{"formula": "transition state of the gas-phase oxidative addition Rh(C2H4)Cp + CH3OH → RhH(C2H4)(CH3O)Cp", "case": "on the S = 0 spin surface", "xc": "ωB97X-D3(BJ)", "magnitude of the imaginary vibrational frequency [cm^-1]": 1114, "Hirshfeld group charge Q of the atoms originating from the first reactant [e]": 0.20}
{"formula": "SiH(CH3)3 + HI → SiI(CH3)3 + H2 protolysis transition state in the gas phase", "case": "on the S = 0 spin surface", "xc": "ωB97X-D3(BJ)", "magnitude of the imaginary vibrational frequency [cm^-1]": 474, "length of the extra silicon-hydrogen bond connecting the two reaction partners [Å]": 1.87, "Si-H Mayer bond order (extra bond between the reactants)": 0.22, "Hirshfeld group charge Q of the atoms originating from the first reactant [e]": 0.34}
{"formula": "TS for the homogeneous vapor-phase exchange of ligands that converts B(CH3)3 and Zn(C2H5)2 into B(CH2CH3)(CH3)2 and Zn(C2H5)(CH3)", "case": "2-step reaction in the singlet state, step 1", "xc": "ωB97X-D3(BJ)", "magnitude of the imaginary vibrational frequency [cm^-1]": 222, "length of the extra boron-zinc bond connecting the two reaction partners [Å]": 2.28, "B-Zn Mayer bond order (extra bond between the reactants)": 0.12, "Hirshfeld group charge Q of the atoms originating from the first reactant [e]": -0.16}
{"formula": "Al(CH3)3 + HOSiH2OSiH2OH → Al(OSiH2OSiH2OH)(CH3)2 + CH4 transition state (gas phase)", "case": "singlet path; path: proton relay through the neighboring OH; second reactant: a molecular model of a pair of neighbouring silanols; surface modeled: silica", "xc": "ωB97X-D3(BJ)", "magnitude of the imaginary vibrational frequency [cm^-1]": 1170, "length of the extra aluminum-hydrogen bond connecting the two reaction partners [Å]": 1.82, "Al-H Mayer bond order (extra bond between the reactants)": 0.15, "length of the extra carbon-hydrogen bond connecting the two reaction partners [Å]": 1.53, "C-H Mayer bond order (extra bond between the reactants)": 0.35, "Hirshfeld group charge Q of the atoms originating from the first reactant [e]": 0.00}